First-principles data

Crystal & Space group & System & Method & Remark & Magnetization M [μB/atom] \\
\hline
MoV2O6 & P-31m & +3.6% biaxial strain parallel to (0001), zero out-of-plane strain & r2SCAN meta-GGA & - & 0.44 \\
AlTi2BaO6 & Cm & - & optB88-vdW & - & 0.10 \\
Ni5Ge & C2/m & - & GGA-PBEsol & - & 0.06 \\
NpCo2 & Fd-3m & - & PBEsol+SOC & - & 0.56 \\
Fe10Si & C2/m & FM state & mBEEF & - & 2.16 \\
C10H8Cl2CuI2N2 & P-1 & uniaxially strained by +0.5% along [100] & HSE06+D3(BJ) & - & 0.04 \\
vanadium(IV) telluride & P-6m2 & cell parameters taken from MoTe2 & rev-vdW-DF2 & - & 0.30 \\
GaFe3Ge2 & P6/mmm & - & DFT-LDA & - & 0.70 \\
Mn3CdSe2Te2 & R3m & at p = 2 GPa & DFT-LDA & not the ground state & 1.83 \\
D019 Fe3Ga & P63/mmc & +2% uniaxial strain along [0001] & PBEsol+SOC & - & 1.62 \\
MnMg6As2 & P-62m & uniaxially strained by +0.75% along [0001] & PBEsol+SOC & - & 0.40 \\
monoclinic TbHO2 & - & - & r2SCAN meta-GGA & - & 1.50 \\
Sn2ZnFeO6 & R3 & - & AM05 & - & 0.41 \\
Ag9Cr2Ti & P4/mmm & - & HSE06 hybrid DFT & - & 0.98 \\
MnPt7 & Cmmm & - & r²SCAN+SOC & - & 0.64 \\
CoFe3Si4 & R3 & - & r2SCAN meta-GGA & - & 0.40 \\